Computed values

[r2SCAN] hexagonal gallium(III) nitride, Y-on-Ga substitution, charge 0, atom: N with 4 Ga at 1.98 to 1.99 Å and 1 Y at 3.09 Å, 3.1 Å from the defect: Bader charge of N (ground state) = -1.63 e, change in the Bader charge of N (from the perfect crystal) = -0.02 e
[rev-vdW-DF2//r2SCAN+rVV10] W (110), bare, reaction nPrCOOH → C4H7O2* + H* (by C-H scission; nPrCOOH = butanoic acid), supercell area of 1.13 nm² (remark: not checked against measurements): reaction energy (from the separated reactants to the adsorbed products, with the surface annealed) = -2.02 eV
[PBEsol] tetragonal (P42/nmc) Hf0.5Zr0.5O2 with Al on 12.5% of the cation sites and Ta on 12.5% of the cation sites, stress-free, one quasi-random Hf12Zr12Al4Ta4O64 cell (remark: not checked against measurements; the tetragonal cell is distorted, and is tetragonal only on average): shortest edge of the pseudocubic cell = 5.012 Å, middle edge of the pseudocubic cell = 5.045 Å, longest edge of the pseudocubic cell = 5.218 Å
[HSE06 ΔSCF on r2SCAN geometries] amorphous In-Ga-O with In:Ga = 1:1, In atom (neighbours O at 2.06, 2.09, 2.12, 2.15 and 2.39 Å; nearest metal In at 3.29 Å; 2.2 Å from the defect) at an O vacancy (charge +2; the missing O was bonded to 2 In and 1 Ga; nearest metals In at 2.2 Å, In at 2.2 Å, Ga at 2.3 Å, Ga at 3.5 Å and Ga at 3.5 Å) (remark: not checked against measurements; a learned potential made the glass; without the cell's charged background, about 0.2 eV higher per unit of positive charge): core-level In 3d binding-energy shift (relative to its element's mean in the defect-free film) = 0.74 eV
[scalar-relativistic PBE0] pair of neutral Fe and Pb atoms in vacuum, state: lowest found, energy reference: free atoms (remark: not checked against measurements; lacks spin-orbit coupling, which matters here): interaction energy (1.6 Å apart) = 14.42 eV, interaction energy (1.8 Å apart) = 5.165 eV, interaction energy (2 Å apart) = 0.927 eV, interaction energy (2.2 Å apart) = -0.832 eV, interaction energy (2.4 Å apart) = -1.466 eV
[TASK] Ge substituting for Zn, with H added, near the a-Al2O3/a-InGaZn4O7 interface, 2.3 Å into the a-InGaZn4O7 from interface 1 (remark: one site in one model; the glass itself may hold the carrier; includes a wider rearrangement of the stack; its depth differs with its charge; the same calculation in HSE06 missed its lab check): transition level above valence band of amorphous InGaZn4O7 (+3/+1) = 1.47 eV
[PBEsol on r2SCAN+rVV10 geometries] rock-salt MgO with 3 Be for Mg in 16 formula units, lowest arrangement found, stress-free, space group Cm, pseudocubic axes a ≤ b ≤ c (remark: this method missed its lab check): optical permittivity along a = 3.16, optical permittivity along b = 3.16, optical permittivity along c = 3.16
[ωB97M-V//r2SCAN+rVV10] amorphous SiO2 with 4.1 OH/nm², reaction O-H* + BCl3 → O-BCl2* + HCl (first ligand exchange), surface supercell of 1.45 nm² (remark: not checked against measurements; one patch of a glass that a learned potential made): adsorption energy before reaction (negative if bound) = -0.80 eV, reaction energy (from the separated reactants to the separated products) = -0.54 eV, reaction energy (from the separated reactants to the separated products, at the best site found) = -0.72 eV, reaction energy (from the separated reactants to the adsorbed products, before desorption) = -0.87 eV, desorption energy of the gaseous product = 0.34 eV
[r2SCAN ΔSCF on r2SCAN+rVV10 geometries] (0001) face of ruthenium with 25% of its hcp hollows filled by oxygen in a 2×2 superstructure, surface Ru atom (bonded to O and 9 Ru, and to O and Ru of the adsorbate; 1.0 Å below the adsorbate-free surface's top heavy atom; one of 2 alike) beside reacted RuO4 (split into O2Ru (on Ru) and 2 × O (on Ru)), surface coverage 0.99 nm⁻² (remark: its lab check passed, but had no case like this; other products may be lower): core-level Ru 3d5/2 binding energy (from the Fermi level, calibrated to one measured line) = 280.45 eV, core-level Ru 3d5/2 binding-energy shift (relative to the substrate's own line) = 0.45 eV, initial-state part of the Ru 3d5/2 shift (relative to the substrate's own line) = 0.53 eV, final-state (screening) part of the Ru 3d5/2 shift (relative to the substrate's own line) = -0.08 eV
[B2GP-PLYP-D3(BJ)//ωB97X-D3(BJ)] the gas-phase dissociative electron attachment e⁻ + LaEtCl2 → LaEtCl + Cl⁻ (remark: not checked against measurements): thermochemical threshold energy at 0 K = 1.86 eV
[HSE06] wurtzite aluminium nitride (P63mc), Ru-on-Al substitution, M_tot = 2 μ_B at q = -1, M_tot = 3 μ_B at q = -2 (remark: the spin is unsure; a lower electronic state was found; such values missed their lab check): relaxation energy (charge -1, from the geometry of charge -2) = 1.05 eV, Huang Rhys factor (charge -1, from the geometry of charge -2) = 50, effective phonon energy (charge -1, along the -1/-2 configuration coordinate) = 17 meV, relaxation energy (charge -2, from the geometry of charge -1) = 1.08 eV, Huang Rhys factor (charge -2, from the geometry of charge -1) = 49, effective phonon energy (charge -2, along the -1/-2 configuration coordinate) = 19 meV
[rev-vdW-DF2] SiF2 adsorbed on Ir(111), with a quarter layer of O in fcc hollows (2×2), coverage 0.98 per nm², intact (remark: not checked against measurements; a bond of the surface opens): adsorption energy (negative if bound) = -3.39 eV
[r2SCAN+rVV10] Al-doped monoclinic Hf0.75Zr0.25O2 (P21/c) with Al on 12.5% of cation sites and charge-compensating vacancies on 3.12% of O sites, zero stress, one Hf21Zr7Al4O62 special quasirandom structure (SQS) (remark: not checked against measurements): mean optical permittivity = 4.42
[HSE06 on r2SCAN geometries] amorphous InGaZnO4, Zn atom (bonded to 4 O; 3.57 Å from the defect) at an O vacancy (charge 0; the missing O was bonded to 1 Ga and 2 Zn; nearest metals Zn at 1.8 Å, Zn at 2.4 Å, Ga at 3.5 Å, Zn at 3.6 Å and Zn at 3.6 Å) (remark: such values missed their lab check; a learned potential made the glass; it may ionize in a larger cell; includes a lasting rearrangement of the glass): quadrupole coupling C_Q of ⁶⁷Zn = 25.5 MHz
[rev-vdW-DF2] CO adlayer on the Hf/N-terminated HfN(100) surface, A = 1.03 nm²: work function (11.7 per nm²) = 5.60 eV, mean Bader charge per adsorbate (11.7 per nm²) = -0.33 e, work function (13.6 per nm²) = 6.01 eV, mean Bader charge per adsorbate (13.6 per nm²) = -0.37 e, work function (14.6 per nm²) = 6.08 eV, mean Bader charge per adsorbate (14.6 per nm²) = -0.36 e
[DD-PBE0 + transition-state theory with r2SCAN prefactors] oxygen vacancy in amorphous In2O3, 180-atom supercell, sample 7 (remark: a learned potential made the glass; not checked against measurements; corrected for the glass's own relaxation): activation energy of the defect's diffusivity (charge +2, 100 to 400 °C) = 1.66 eV, log10 of the diffusivity's Arrhenius prefactor in cm²/s (charge +2, 100 to 400 °C) = 0.4
[ωB97M-V without VV10//ωB97X-D3(BJ)] gaseous GaF2I, name: difluoroiodogallium (remark: not checked against measurements): mean static electronic polarizability = 8.74 Å³
[r2SCAN+rVV10//rev-vdW-DF2] cyclo[CH2CH2CH2CH2CHCH] adsorbed on Si-terminated C49-TiSi2(021) (axes a < c < b) (remark: the same calculation in rev-vdW-DF2 missed its lab check): adsorption energy (negative if bound) = -1.37 eV, formation energy (against CH4(g) and H2(g)) = 4.54 eV
[optB88-vdW//rev-vdW-DF2] the reaction CH3CH2OH* → CH3CH2O* + H* on Mo(110) precovered with 5.3 Br per nm², 1.12 nm² cell (remark: not checked against measurements; the layer rearranges into a higher form than its reference, and a lower one may exist): reaction energy (each species adsorbed separately) = -1.17 eV
[r2SCAN+rVV10 on rescaled PBEsol geometries] MoSi2 (moly disilicide), (3 2 -3) facet, C11b structure, unreconstructed, vicinal to (110) (remark: not checked against measurements): surface energy = 2.79 J/m²
[PBEsol on HSE06 geometries] β-trisilicon tetranitride, C-on-Si substitution adjacent to a C-on-Si substitution, charge -1, spin 1/2, about C1 symmetry, nucleus: Si with 4 N at 1.72 to 1.76 Å, 2.77 Å from the atom with the most spin (remark: this charge is never the stable one; the isotropic part lacks core polarization): isotropic ²⁹Si hyperfine coupling a = -54.3 MHz, axial ²⁹Si hyperfine coupling b (A∥ = a + 2b) = -3.12 MHz
[transition-state theory on rev-vdW-DF2//r2SCAN+rVV10] amorphous HfO2 with 6.7 OH per nm², MoO2Cl2 adsorbed on a full inhibitor layer of (dimethylamino)trimethylsilane (bound by SiMe3(NMe2) + H* → SiC3H9* + C2H7N; 2.5 per nm²), less one molecule per cell,, 1.19 nm² cell, gas at 10 Pa (remark: not checked against measurements; one patch of a glass that a learned potential made; with estimated vibrations): log10 of the equilibrium fractional coverage by the intact molecule, ignoring reactions (400 °C) = -5.6
[ωB97X-V] gaseous RuH(OC6H5)(dmbd)(CO)2, dmbd: 2,3-dimethylbutadiene: dipole moment = 3.71 D
[PBEsol] rutile TiO2/GeO2 (100) superlattice, alternating 3 and 3 cation planes, zero stress, space group P2/m, ideal rutile axes (remark: the same calculation in PBEsol on the r2SCAN+rVV10 structure missed its lab check): optical permittivity along a = 5.55, optical permittivity along b = 5.71, optical permittivity along c = 6.82
[LAK + Boltzmann transport with a constant mean free path] hexagonal Pd2Ge (P-62m), r2SCAN lattice parameters and atomic positions (remark: the same calculation in r2SCAN missed its lab check; the mean Hall coefficient's sign depends on the scattering that is assumed): ordinary weak-field Hall coefficient at 295 K (negative if electron-like) (field along a) = 4.80 ×10⁻¹⁰ m³/C, ordinary weak-field Hall coefficient at 295 K (negative if electron-like) (field along c) = -2.91 ×10⁻¹⁰ m³/C, ordinary weak-field Hall coefficient at 295 K (negative if electron-like) (averaged over directions) = 2.23 ×10⁻¹⁰ m³/C
[rev-vdW-DF2] IrH(PF3) on Al/Ir-terminated IrAl(110): shortest bond from adsorbate Ir to surface Al = 2.39 Å, shortest bond from adsorbate Ir to surface Ir = 2.73 Å, shortest bond from adsorbate H to surface Ir = 1.71 Å, Ir-P bond length within the adsorbate = 2.16 Å, F-P bond length within the adsorbate = 1.58 Å, Ir-H bond length within the adsorbate = 1.88 Å
[PBEsol on HSE06 geometries] ordered Hf0.5Zr0.5O2 (Pc), Al-on-Hf substitution adjacent to the O vacancy, polar orthorhombic phase, Hf and Zr in alternate (001) planes, charge +2, spin 1/2, on the O site with 2 Hf and 2 Zr at a mean 2.19 Å, about C1 symmetry, nucleus: O with 1 Al at 1.96 Å, 1 Hf at 2.05 Å and 1 Zr at 2.19 Å, 2.39 Å from the atom with the most spin: isotropic ¹⁷O hyperfine coupling a = -26.6 MHz, axial ¹⁷O hyperfine coupling b (A∥ = a + 2b) = -36.4 MHz, quadrupole coupling eQVzz/h of ¹⁷O = -2.91 MHz, net spin on the atom (in its Voronoi cell) = 0.234 electrons
[PBE0-D3(BJ)/SMD//B3LYP-D4] the aqueous cleavage of the Ga-P bond of GaCl2(H2O)-PH2 (a cluster model of GaP) by HBr, 3 further explicit waters, etchant at 1 mol/L, its parts already together, a path on which the metal first binds the new group (remark: this method missed its lab check; includes the metal's uptake of water; the metal may hold too few waters): Gibbs energy of the reactant complex relative to the separated reactants (25 °C) = 6.2 kJ/mol, Gibbs energy of the first transition state relative to the separated reactants (H transfer, 25 °C) = 26.5 kJ/mol, Gibbs energy of the first intermediate relative to the separated reactants (with the bond whole and no new group other than water on the metal, 25 °C) = 2.6 kJ/mol, Gibbs energy of the second transition state relative to the separated reactants (Ga-Br forms, 25 °C) = 15.7 kJ/mol, Gibbs energy of the second intermediate relative to the separated reactants (with the bond whole and a new group other than water on the metal, 25 °C) = -5.8 kJ/mol, Gibbs energy of the product complex relative to the separated reactants (25 °C) = -22.8 kJ/mol
[ωB97M-V/SMD//B3LYP-D4] second transition state in the aqueous cleavage of the Si-F bond of SiH3-F by water, 3 further explicit waters, in pure water, associative path; at this point: 2 H transfers: Si-F Wiberg bond order (bond to the leaving group) = 0.42, intrinsic atomic orbital charge on the central Si = 1.07 e, intrinsic atomic orbital charge on the leaving F = -0.70 e
[transition-state theory on rev-vdW-DF2//r2SCAN+rVV10 (no better than guessing on published processes)] bare Ru(0001) versus methylated amorphous SiO2 (a model of SiOCH), with 2.8 Si-CH3 and 1.4 OH per nm², initial uptake of tricarbonyl(trimethylenemethane)ruthenium after the inhibitor butanal (100 Pa; a layer with a one-molecule gap in each cell wherever it stays), precursor at 10 Pa (remark: this method missed its lab check on sticking probabilities; first steps on ideal surfaces, not a film's selectivity; one patch of a glass that a learned potential made; the limits are for a further step that takes 1 s or no time; the slab may have a lower form; this approach missed its lab check on selectivity; uptake on Ru(0001) is rough; uptake on SiOCH may be too low): lower limit of log10 of the uptake rate on Ru(0001) over that on SiOCH (250 °C) = 5.7, lower limit of log10 of the uptake rate on Ru(0001) over that on SiOCH (350 °C) = 4.9, upper limit of log10 of the uptake rate on Ru(0001) over that on SiOCH (250 °C) = 8.1, upper limit of log10 of the uptake rate on Ru(0001) over that on SiOCH (350 °C) = 9.1
[HSE06 on r2SCAN+rVV10 geometries] antipolar orthorhombic (Pbca) Hf0.5Zr0.5O2 with Ca on 3.12% of the cation sites and compensating vacancies on 1.56% of the O sites, clamped to the polar phase's (001) plane at 0% biaxial strain, in its own lowest orientation, one quasi-random Zr16Hf15CaO63 cell (remark: not checked against measurements): computed band gap (counting any defect levels) = 5.42 eV
[HSE06] an O vacancy near the interface of nitrided SiO2 on the polar faces of 4H-SiC, 5.5 Å into the amorphous SiO2 from interface 1, the Si face, (0001), of 4H-SiC against nitrided SiO2, at a site bonded to 2 Si (remark: one site in one model; this method missed its lab check): isotropic Si-29 hyperfine coupling of the atom with the most spin (charge state +1) = -1113.5 MHz